Simulation summary

When a neutral Mg vacancy in MgCd2HgS4 in Pm (32-atom cell) is calculated with HSE (remark: doubtful: the run may have ended in a false, metastable or unconverged electronic or spin state), the calculated largest eigenvalue gap in the neighborhood of the Fermi level is 2.073 eV and the calculated ε(lowest unoccupied) − ε(highest occupied) is 0.000 eV.
When a Cu atom occupying a Pt lattice site (site 1 of 4) in CoPt7Ni6 in C2/m, no. 12 (1/21 substitution) is calculated with GGA-PBEsol, the substitution energy E_sub is 0.21 eV.
When Ba2Ir2S3O in Pm is calculated with MACE-MPA-0 (machine-learned potential), the GH is 16.89 GPa, the modulus of elasticity (Hill average) is 45.67 GPa, the highest Γ-point phonon frequency of the simulation cell is 403.6 cm^-1, the VRH Poisson's ratio is 0.352, the polycrystalline longitudinal sound velocity is 3.249 km s⁻¹ and the transverse wave speed cT in a polycrystalline solid is 1.552 km s⁻¹.
We ran rVV10 on Si substituting for Mo in 3R-MoS2 in R3m (1 in 12) and found that its substitution energy E_sub is 4.04 eV.
We ran rVV10 on TaTe3 in P21/m and found that its lowest optical phonon frequency at Γ (imaginary shown as negative) is 39.80 cm^-1.
We ran r²SCAN on an Au atom occupying a Pt lattice site in CrPtPd6 in P4/mmm, no. 123 (1/4 substitution) and found that its density of states within about 0.4 eV of the Fermi energy is 1.227 states/eV per atom, its spin polarisation of the electronic states near the Fermi level is 39.54 % and its largest local spin magnetic moment μ_spin is 3.458 Bohr magnetons.
We ran r2SCAN+SOC on a Lu atom occupying a Sc lattice site (next to 6 Ga, 2 Mn and 6 Sc) in Sc6MnGa5 in Immm, no. 71 (1/12 substitution) and found that its density of states within about 0.4 eV of the Fermi energy is 0.369 states/eV per atom.
We ran r2SCAN+rVV10 on Sc5Co4Pd in P4/mmm, no. 123 and found that its V/N is 15.3 Å3/atom.
We ran HISS on a neutral vacancy on the Co sublattice (6-fold site) in Co5NiS8 in I-4m2, no. 119 (28-atom host supercell) and found that its density of states within about 0.4 eV of the Fermi energy is 0.173 states/eV per atom.
When a (11-20)-oriented ordered ScAs0.5Sb0.5 surface in R-3m, no. 166 (slab thickness = 3.9 Å) is calculated with HSEsol (remark: doubtful: this k-mesh is coarse for a metal), the CBM depth below vacuum is 3.84 eV.
We ran GGA-PBEsol on C substituting for S in Pd2InS3 in P-3m1 (1 in 18) and found that its substitution energy E_sub is 3.57 eV.
When Nb2W5 in R-3m, no. 166 is calculated with GGA-PBEsol, the density of states within about 0.2 eV of the Fermi energy is 0.412 states/eV per atom, the GH is 126.2 GPa, the modulus of elasticity (Hill average) is 329.2 GPa, the elastic modulus C11 is 444.8 GPa, the elastic modulus C12 is 193.0 GPa and the elastic modulus C13 is 205.5 GPa.
We ran PET-OMat-S (machine-learned potential) on Y2Rh3Si in P63/mmc, no. 194 and found that its bulk modulus K is 135 GPa.
We ran GGA-PBEsol on a Fe atom occupying a Pt lattice site (next to 2 Mo, 6 Ni and 4 Pt) in MoPt6Ni5 in Cmmm, no. 65 (1/18 substitution) and found that its density of states within about 0.4 eV of the Fermi energy is 1.166 states/eV per atom, its spin polarisation of the electronic states near the Fermi level is -24.96 %, its cell spin magnetic moment is 9.815 Bohr magnetons and its largest local spin magnetic moment μ_spin is 2.707 Bohr magnetons.
We ran BEEF-vdW on the (010) surface of La6Ru2Zn in C2/m (10.5 Å film) and found that its calculated band gap Eg is 0.00 eV.
When MgLaGa2Al in I-4m2, no. 119 is calculated with HSE (remark: doubtful: it includes the strain energy of another functional's geometry), the formation energy per atom is -0.55 eV atom⁻¹.